DFT results

Task: estimate the MPB, on r2SCAN with the gap of HSE06 result for anatase titanium dioxide.
Answer: minimum pitch between two waveguides at 450 nm 548 nm

Task: estimate the DFT (r2SCAN) result for Sr2LaAgHf2Zr2O12 (P1, No. 1).
Answer: magnetization M 0.00 μB per atom

Task: estimate the r2SCAN+rVV10 result for an In4Bi3(100) slab (I-43d, No. 220) (remark: perhaps lowered by a distortion).
Answer: surface energy σ 0.55 J/m²

Q: What does r2SCAN+rVV10 give for Zn4P2Te (Fd-3m)?
A: The modulus of rigidity (G) is 39 GPa and the modulus of elasticity is 98 GPa.

Task: estimate the Boltzmann equation in PET-OMat, on a structure that the potential relaxed and DFT didn't result for PbNiO3 (Pnma) (temperature: 300).
Answer: off-diagonal fraction κ_OD/κ_L at 300 K (phonon Boltzmann transport, MLFF) 12.60 %, four-phonon scattering rate normalized to the total rate for heat-carrying phonons at 300 K (BTE with MLP force constants) 6.0 %, κ-weighted median phonon MFP (MLIP, BTE, 300 K) 19.8 nm, lattice thermal conductivity κ_a at 300 K (Boltzmann transport, ML potential) 3.47 W/m·K, bb component of the lattice thermal conductivity tensor at 300 K (BTE with MLIP force constants) 1.96 W/m·K and MLIP-based BTE lattice thermal conductivity along c at 300 K 3.16 W/m·K

Q: What does DFT (r2SCAN) give for Ag2Ge2Sb2Se5S (P2_1, No. 4)?
A: The modulus of rigidity (G) is 12 GPa and the modulus of elasticity is 32 GPa.

Q: What does DFT (LDA) give for Al3B4 (R-3m, No. 166)?
A: The K_0 is 167 GPa.

Task: estimate the AMSET without the carriers' screening of phonons (r2SCAN's bands fitted to HSE06's, with spin-orbit coupling) result for marcasite-type ruthenium diarsenide (Pnnm, No. 58) (temperature: 300, bands: hse06, carriers: electrons, doping: 19).
Answer: electron mobility at 300 K (AMSET) 144 cm²/Vs, AMSET electron mobility along the second-best axis at 300 K 177 cm²/Vs, Fröhlich scattering fraction for electrons in the impurity-free crystal at 300 K 97 %, Fröhlich scattering rate for electrons in the pristine material at 300 K 19.1 per ps, μ_e (n = 10¹⁹ cm⁻³, 300 K, AMSET) 94 cm²/Vs and electrical conductivity σ calculated with AMSET for 10¹⁹ cm⁻³ electron doping at 300 K 151 S/cm

Q: What does HSE06+D3 give for Ca3MgTeSeBr4 (R3m, No. 160)?
A: The formation energy from the elements is -2.01 eV per atom.

Task: estimate the DFT (r2SCAN) result for LiAu2Sb (Pmmn).
Answer: RMS Fermi velocity v_F,rms 6.99 10⁵ m/s, unscreened plasma frequency along a 3.74 eV, b-axis plasma energy ħω_p 3.15 eV and c-axis plasma frequency 4.16 eV

Q: What does r2SCAN+U give for Ti2V4O9 (P-3c1, No. 165)?
A: The phonon mean free path at 50% cumulative lattice thermal conductivity at 300 K (BTE, r2SCAN+U) is 69.7 nm and the four-phonon scattering fraction for heat-carrying modes at 300 K from the Boltzmann transport equation with r2SCAN+U is 3.0 %.

Task: estimate the r2SCAN+rVV10 result for MgTlAs (P4/nmm, No. 129).
Answer: calculated band gap 0.21 eV

Q: What does optB86b-vdW give for Bi4Po2S (R-3m, No. 166)?
A: The volumetric mass density is 9.10 g cm⁻³, the energy relative to competing phases is 7 meV atom⁻¹ and the DOS(E_F) is 0.02 per eV per atom.

Task: estimate the hybrid DFT (HSE06) result for Ra(N3)F (P4/nmm) (remark: without LO-TO splitting).
Answer: highest Γ-point phonon frequency 2239 cm⁻¹

Task: estimate the DFT (r2SCAN) result for AgHgZn2 (Cmcm, No. 63).
Answer: volume per atom 16.8 A^3/atom

Task: estimate the r2SCAN+D4 result for the (021) face of montroydite (mercuric oxide).
Answer: surface energy σ 0.41 J/m²